{"formula": "Ba₈SSe₃Te₄", "sg": "R3̄m", "xc": "r²SCAN+rVV10", "F_vib including zero-point energy at 50 K [meV atom⁻¹]": 16, "F_vib including zero-point energy at 100 K [meV atom⁻¹]": 8, "F_vib including zero-point energy at 200 K [meV atom⁻¹]": -23, "F_vib including zero-point energy at 298 K [meV atom⁻¹]": -66, "F_vib including zero-point energy at 600 K [meV atom⁻¹]": -243, "F_vib including zero-point energy at 1000 K [meV atom⁻¹]": -537}
{"formula": "TaGe", "sg": "P213", "xc": "DFT (r2SCAN)", "F_vib including zero-point energy at 50 K [meV atom⁻¹]": 30, "F_vib including zero-point energy at 100 K [meV atom⁻¹]": 26, "F_vib including zero-point energy at 200 K [meV atom⁻¹]": 8, "F_vib including zero-point energy at 298 K [meV atom⁻¹]": -22, "F_vib including zero-point energy at 600 K [meV atom⁻¹]": -156, "F_vib including zero-point energy at 1000 K [meV atom⁻¹]": -393}
{"formula": "C₇H₇NO₆Zn", "sg": "C2/c", "xc": "r²SCAN+rVV10", "F_vib including zero-point energy at 50 K [meV atom⁻¹]": 186, "F_vib including zero-point energy at 100 K [meV atom⁻¹]": 185, "F_vib including zero-point energy at 200 K [meV atom⁻¹]": 179, "F_vib including zero-point energy at 298 K [meV atom⁻¹]": 169, "F_vib including zero-point energy at 600 K [meV atom⁻¹]": 116, "F_vib including zero-point energy at 1000 K [meV atom⁻¹]": 7}
{"formula": "Sn(PO4)F", "sg": "Pnma", "xc": "DFT (r2SCAN)", "F_vib including zero-point energy at 50 K [meV atom⁻¹]": 86, "F_vib including zero-point energy at 100 K [meV atom⁻¹]": 85, "F_vib including zero-point energy at 200 K [meV atom⁻¹]": 76, "F_vib including zero-point energy at 298 K [meV atom⁻¹]": 61, "F_vib including zero-point energy at 600 K [meV atom⁻¹]": -17, "F_vib including zero-point energy at 1000 K [meV atom⁻¹]": -173}
{"formula": "KMnO₈Se₂", "sg": "P1̄", "xc": "DFT (r2SCAN)", "F_vib including zero-point energy at 50 K [meV atom⁻¹]": 70, "F_vib including zero-point energy at 100 K [meV atom⁻¹]": 68, "F_vib including zero-point energy at 200 K [meV atom⁻¹]": 56, "F_vib including zero-point energy at 298 K [meV atom⁻¹]": 37, "F_vib including zero-point energy at 600 K [meV atom⁻¹]": -56, "F_vib including zero-point energy at 1000 K [meV atom⁻¹]": -235}
{"formula": "stannous sulfate", "sg": "P1̄", "xc": "r²SCAN+rVV10", "F_vib including zero-point energy at 50 K [meV atom⁻¹]": 84, "F_vib including zero-point energy at 100 K [meV atom⁻¹]": 81, "F_vib including zero-point energy at 200 K [meV atom⁻¹]": 68, "F_vib including zero-point energy at 298 K [meV atom⁻¹]": 48, "F_vib including zero-point energy at 600 K [meV atom⁻¹]": -45, "F_vib including zero-point energy at 1000 K [meV atom⁻¹]": -220}
{"formula": "tin monoxide", "sg": "Pmn2₁", "xc": "r²SCAN+rVV10", "F_vib including zero-point energy at 50 K [meV atom⁻¹]": 47, "F_vib including zero-point energy at 100 K [meV atom⁻¹]": 43, "F_vib including zero-point energy at 200 K [meV atom⁻¹]": 27, "F_vib including zero-point energy at 298 K [meV atom⁻¹]": 1, "F_vib including zero-point energy at 600 K [meV atom⁻¹]": -116, "F_vib including zero-point energy at 1000 K [meV atom⁻¹]": -329}
{"formula": "Ga3AlSe4", "sg": "P63mc", "xc": "r²SCAN+rVV10", "F_vib including zero-point energy at 50 K [meV atom⁻¹]": 32, "F_vib including zero-point energy at 100 K [meV atom⁻¹]": 28, "F_vib including zero-point energy at 200 K [meV atom⁻¹]": 8, "F_vib including zero-point energy at 298 K [meV atom⁻¹]": -23, "F_vib including zero-point energy at 600 K [meV atom⁻¹]": -159, "F_vib including zero-point energy at 1000 K [meV atom⁻¹]": -398}